Simulation summary

* 2H-tungsten(IV) selenide (space group P63/mmc, no. 194), -0.5% uniaxial deformation along [11-20]: r²SCAN+D3(BJ) average lateral strain 0.093 %
* Ga2InAsSb2 (space group Cm, no. 8): PET-MAD-S 1.6 (machine-learned potential) lowest zone-centre optic mode frequency (negative when imaginary) 52.15 cm-1, isotropic average of the lattice thermal conductivity tensor at 300 K 12.65 W/m·K, directionally averaged lattice thermal conductivity at 300 K without isotope scattering 12.77 W/m·K